Calculated properties

- CH2 on H-terminated Si(111), all top-layer Si dangling bonds capped by H, coverage 0.87 per nm², reacted: CH3 (with H from the surface, on Si): ωB97M-V//r2SCAN+rVV10 (remark: not checked against measurements) reactive adsorption energy from the gas (negative if exothermic) -5.04 eV